{"compound": "RbTlPuF6", "space_group": "P-31c", "method": "r²SCAN+U", "enthalpy of formation [eV atom⁻¹]": -3.23}
{"compound": "Ba3Ga4Sn7", "space_group": "C2/m", "method": "r²SCAN", "D(EF) with spin-orbit interaction [per eV per atom]": 0.34}
{"compound": "Cs4BeBi2", "space_group": "R-3m", "method": "r²SCAN+rVV10", "electron effective mass [m_e]": 0.29}
{"compound": "Ti2S", "space_group": "Pnma", "method": "r²SCAN", "lightness (L*)": 80, "redness (a*)": 1, "CIELAB yellow-blue coordinate b*": 2, "chroma (C*ab)": 2}